Calculated properties

With HSE06 (relaxed in HSE06), we obtain for O vacancy in a-InGaZnO4 (EF at CBM, ½O2 as reference state, 168-atom structure no. 2) (remark: a learned potential made the glass; not checked against measurements) a sum of the lowest formation energy and the long-range migration barrier, charge +2 of 3.47 eV.